crystal & system & theory & remark & BDE at 0 K [eV] \\
\hline
the gas-phase dissociation GaH3(NCMe) → GaH2(NCMe) + H & NCMe: acetonitrile & PBE0-D3(BJ)//ωB97X-D3(BJ) & not checked against measurements & 3.33 \\
gas-phase dissociation ZnMe(OSiH3) → Zn(OSiH3) + CH3 & - & PBE0-D3(BJ)//ωB97X-D3(BJ) & not checked against measurements & 3.19 \\
Ni(CO) + CO dissociation channel of the isolated Ni(CO)$_{2}$ molecule & - & PBE0-D3(BJ)//ωB97X-D3(BJ) & not checked against measurements & 1.95 \\
gas-phase dissociation CrO2H(OiPr) → CrO2(OiPr) + H & - & ωB97M-V//ωB97X-D3(BJ) & not checked against measurements; the double hybrid and the other functionals disagree & 2.19 \\